Simulation summary

We ran r²SCAN shifted to the HSE06 gap on monoclinic Ac2MgTiS6 in C2/m and found that its refractive index at 589 nm at 4° to the c axis is 3.28, its n(589 nm) nearly ⊥ bc is 3.47 and its b-axis refractive index at 589 nm is 3.62.
We ran r2SCAN meta-GGA on orthorhombic Pd3PtGe2 in Ibam and found that its lightness (L*) is 78, its a* is 5, its yellowness (b*) is 6 and its C* (CIELAB color) is 7.
When monoclinic Li3LaY2Te6 in C2/m is calculated with r²SCAN+rVV10, the out-of-plane hole effective mass (⊥ ab) is 0.28 m0, the hole effective mass along [100] is 1.5 m0 and the hole eff. mass (b direction) is 1.6 m0.
When Ca2NiSn3 in Fmmm is calculated with r2SCAN meta-GGA, the average volume per atom is 26.3 Å³ per atom.
We ran HSE06 hybrid DFT on orthorhombic C15H14F2N2O in P21212 and found that its theoretical minimum vertical gap between the valence and conduction bands is 5.01 eV and its bandgap calculated with spin–orbit coupling (SOC) is 4.72 eV.
When orthorhombic La2Zn2Sn3 in Cmcm is calculated with r2SCAN meta-GGA, the average net Bader charge per La atom is 1.39 e, the average net Bader charge per Zn atom is -0.16 e and the average net Bader charge per Sn atom is -0.82 e.
We ran r2SCAN meta-GGA on orthorhombic Ca4GaSb in Pnma and found that its average net Bader charge per Ca atom is 1.30 e, its average net Bader charge per Ga atom is -2.95 e and its average net Bader charge per Sb atom is -2.24 e.
When Cs3GaSn4 in Pmmn is calculated with r2SCAN meta-GGA, the nearest-neighbour Ga–Sn distance is 2.74 angstrom and the nearest-neighbour Cs–Sn distance is 3.66 angstrom.